DFT results

[LAK with a full core hole on r2SCAN geometries] amorphous InGaZnO4, O atom (neighbours Zn at 1.86 Å (which has 3 O), In at 2.04 Å (5 O), In at 2.10 Å (5 O); 3.3 Å from the defect) at an O vacancy (charge +2; the missing O was bonded to 2 In and 1 Ga; nearest metals In at 2.3 Å, Ga at 2.9 Å, In at 3.0 Å, Ga at 3.7 Å and Ga at 3.8 Å), 1 eV broadening, energy scale calibrated to ZnO's measured peak (remark: such values missed their lab check; a learned potential made the glass): oxygen K-edge photoabsorption onset (defined by σ reaching 0.25 Mb) = 531.09 eV, centre of gravity of the oxygen K-edge X-ray absorption spectrum over 528–548 eV = 538.16 eV, energy of the 1st of 3 peaks in the oxygen K-edge X-ray absorption spectrum = 532.3 eV, O K-edge photoabsorption peak location (no. 2 of 3) = 535.5 eV, E_peak (O K-edge absorption, peak 3 of 3) = 539.1 eV
[r2SCAN ΔSCF on r2SCAN+rVV10 geometries] SiO2(101) (α-cristobalite, single SiOH: 4.9 nm⁻²), O atom (in C9H24HfN3O3; bonded to 2 O) of the adsorbed product of the step O-Hf(NEtMe)3* + O3 → O-Hf(NEtMe)2(NMeCHMe-OOOH)* (earlier: Hf(NEtMe)4 binds at O-H and loses NEtMe as HNEtMe), coverage 0.61 × 10¹⁴ cm⁻² (remark: not checked against measurements; the product may have lower forms; less sure, as electrons probably drifted into a level that the hole pulls down): core-level O 1s binding-energy shift (relative to O bonded to 2 O in gaseous O3) = -7.33 eV, final-state (screening) part of the O 1s shift (relative to O bonded to 2 O in gaseous O3) = -2.91 eV